low-density a-InGaZnO4 (ρ = 5.53 g/cm³), In atom (bonded to 6 O; 3.55 Å from the defect) at interstitial H (charge +1; as a hydroxyl; nearest metals Zn at 2.3 Å, Zn at 2.4 Å, In at 2.5 Å, Ga at 2.7 Å and Ga at 3.4 Å)
functional: HSE06 on r²SCAN geometries
remark: such values missed their lab check, which had only other elements; a learned potential made the glass
¹¹⁵In quadrupole coupling C_Q (eQV_zz/h): 169 MHz

amorphous oxide with a metal composition of In:Ga:Zn = 2:1:2, In atom (bonded to 5 O at 2.06 to 2.28 Å), quenched structure 4, no defects
functional: LAK on r²SCAN geometries
remark: such values missed their lab check, which had only other elements; a learned potential made the glass
¹¹⁵In quadrupole coupling C_Q (eQV_zz/h): 240 MHz